| Compound | Space group | System | Functional | Lattice thermal conductivity κL [W m⁻¹ K⁻¹] | Isotopically pure lattice thermal conductivity [W m⁻¹ K⁻¹] | Lattice contribution to the thermal conductivity with 100 nm grains [W m⁻¹ K⁻¹] | Phonon thermal diffusivity [mm²/s] | CV per unit volume [MJ/(m³ K)] | Specific-heat-weighted anharmonic phonon linewidth in percent of frequency |
|---|---|---|---|---|---|---|---|---|---|
| NaCaAsO4 | Pnma, no. 62 | at 300 K | DFT-r2SCAN | 3.7 | 3.7 | 2.8 | 1.7 | 2.23 | 2.6 |